Simulation summary

| compound | symmetry | case | method | result |
|---|---|---|---|---|
| CoPd₅ | Cmmm, No. 65 | - | LDA | density of states within about 0.2 eV of the Fermi energy 1.441 states/eV per atom; near-EF spin polarization -47.94 %; maximum site-projected spin moment 2.005 μB |
| Ag₃BiSe₄ | I4̄2m, No. 121 | (001) plane strained biaxially by +2.4% | LDA | density of states within about 0.2 eV of the Fermi energy 0.586 states/eV per atom |
| HfTi₂Cr₂N₅ | R3m, No. 160 | biaxially strained by -3.6% in the (101̄0) plane, cell otherwise fixed | PBEsol | density of states within about 0.2 eV of the Fermi energy 0.355 states/eV per atom; near-EF spin polarization -6.99 %; maximum site-projected spin moment 1.722 μB; strain energy 54.66 meV per atom; average of the two in-plane principal stresses (tension taken as positive) -28.30 GPa |
| Cd₃GeTe₄ | Pm3̄m, No. 221 | - | rSCAN | density of states within about 0.2 eV of the Fermi energy 0.278 states/eV per atom |